Computed values

Task: estimate the HSE06 result for CaRh3GaGe (space group P-6m2, hexagonal).
Answer: frequency of the lowest Γ-point optical mode (negative values denote imaginary frequencies) 60.86 cm-1

Q: What does r²SCAN+D4 give for Li2AgPSe2S2 (space group Fmm2, orthorhombic)?
A: The harmonic mean of the directional hole effective masses is 0.956 mₑ and the max. Γ phonon freq. (computed cell) is 511.8 cm-1.

Q: What does PBEsol give for Sc2MoC2 (space group C2/c, monoclinic)?
A: The bulk elastic modulus is 153 GPa.

Task: estimate the r2SCAN result for Ag3Cu (space group I4/mmm, tetragonal).
Answer: heat of formation 0.09 eV/atom

Task: estimate the PBEsol result for LaSc2In3 (space group P4/mmm).
Answer: frequency of the lowest Γ-point optical mode (negative values denote imaginary frequencies) 72.44 cm-1

Q: What does revPBE0 give for KNa2Au3Sb2 (space group R-3m)?
A: The calculated Eg is 1.41 eV.

Task: estimate the SCAN+rVV10 result for Sc3S2 (space group R-3m, rhombohedral) (+1.2% [0001] uniaxial strain).
Answer: calculated Eg 0.00 eV

Q: What does CAM-B3LYP give for AcAgOSe (space group P4/nmm, tetragonal)?
A: The frequency of the lowest Γ-point optical mode (negative values denote imaginary frequencies) is 38.91 cm-1.